| Formula | Symmetry | Method | Formation enthalpy [eV per atom] |
|---|---|---|---|
| CaIn2BiP | P63mc | DFT-PBE | -0.40 |